DFT results

When the initial uptake of Mo(C6H6)2 after the inhibitor bis(dimethylamino)dimethylsilane (100 Pa; a layer with a one-molecule gap in each cell wherever it stays) on adsorbate-free Mo(110) against non-crystalline Si3N4 with 4.3 NH2 and 4.3 NH per square nanometre (precursor partial pressure 10 Pa) is calculated with transition-state theory on optB88-vdW//r2SCAN+rVV10 (no better than guessing on published processes) (remark: r2SCAN+rVV10 missed its lab check on sticking probabilities; first steps on ideal surfaces, not a film's selectivity; one patch of a glass that a learned potential made; the limits are for a further step that takes 1 s or no time; the slab has a lower form; this approach missed its lab check on selectivity; uptake on Mo(110) may be too high; uptake on Si3N4 may be too low), the lower limit of the common logarithm of the Mo(110)-to-Si3N4 uptake-rate ratio at 150 °C is 15.0, the lower limit of the common logarithm of the Mo(110)-to-Si3N4 uptake-rate ratio at 250 °C is 13.1, the lower limit of the common logarithm of the Mo(110)-to-Si3N4 uptake-rate ratio at 350 °C is 11.8, the upper bound for the uptake rate on Mo(110) relative to that on Si3N4, as log10, at 150 °C is 17.5, the upper bound for the uptake rate on Mo(110) relative to that on Si3N4, as log10, at 250 °C is 15.0 and the upper bound for the uptake rate on Mo(110) relative to that on Si3N4, as log10, at 350 °C is 13.3.